[r²SCAN] ThZr₃Pt₄ [#51]: shear modulus = 46 GPa, Young's modulus = 126 GPa
[r²SCAN] Ti₃Mn₃GeSi₂ [#174]: shear modulus = 86 GPa, Young's modulus = 208 GPa
[r²SCAN] Sc₃TiO₂N₂ [#123], no spin: shear modulus = 154 GPa, Young's modulus = 375 GPa
[r2SCAN+rVV10] CsNdHgPo₃ [#63]: shear modulus = 12 GPa, Young's modulus = 30 GPa
[r²SCAN] Mg₂TiNbO₅N [#1]: shear modulus = 83 GPa, Young's modulus = 214 GPa
[r2SCAN+U] NiMnF₄ [#109]: shear modulus = 33 GPa, Young's modulus = 90 GPa
[r²SCAN] L12 Co₃Pt: shear modulus = 101 GPa, Young's modulus = 260 GPa
[r2SCAN+rVV10] magnesium selenide (MgSe) [#217]: shear modulus = 7 GPa, Young's modulus = 19 GPa
[GGA-PBEsol] Fe₄Ni₃PtSi₁₆ [#123]: shear modulus = 57.5 GPa, Young's modulus = 156 GPa
[r²SCAN] LiAgFeNbO5 [Pca21]: shear modulus = 28 GPa, Young's modulus = 78 GPa
[r²SCAN] Zr₅Pb₃Si [#193]: shear modulus = 71 GPa, Young's modulus = 175 GPa
[r2SCAN+rVV10] tetragonal CsAuBr3 perovskite [I4/mmm]: shear modulus = 9 GPa, Young's modulus = 23 GPa